First-principles data

Ti2Ag (I4/mmm), (100) surface, 4.4 Å film
functional: BEEF-vdW
density of states within about 0.2 eV of the Fermi energy: 1.752 states/eV per atom